| Formula | Case | Theory | Remark | Result |
|---|---|---|---|---|
| bare Pt(111) | O atom (in OH; bonded to H, and to Pt of the surface; accepting an H bond from O) of reacted H2O2 (split into 2 × OH (on Pt)), coverage 0.94 per nm² | r²SCAN+rVV10 | other products may be lower | bond length O-H 0.97 Å; bond length O-Pt (to the surface) 2.02 Å; hydrogen-bond length from H to its acceptor (accepted from O) 1.51 Å; height above the adsorbate-free surface's top heavy atom 2.0 Å |
| hydroxylated (001) surface of anatase TiO2 with 4.7 terminal OH groups per nm² | surface O atom (bonded to H and Ti, and to Zr of the adsorbate; 0.3 Å above the adsorbate-free surface's top heavy atom) beside the adsorbed product of the step O-H* + ZrCl4 → O-ZrCl3* + HCl, coverage 0.78 per nm² | r²SCAN+rVV10 | the real surface's full reconstruction is left out; the product may have lower forms | bond length O-H 0.97 Å; bond length O-Ti 1.94 Å; bond length O-Zr (to the adsorbate) 2.22 Å |